First-principles data

Formula; Space group; Method; Result
LuCl3; P63/mmc; HSE; calculated band gap 4.77 eV
CuRhS4; P21/c; r²SCAN; formation energy -0.39 eV per atom
Cu2CdSiTeSe3(1 1 1) slab; Cm; r2SCAN+rVV10; surface energy 0.54 J/m²
Tl3LaO6; Ia-3; r²SCAN; volume 15.8 Å³ per atom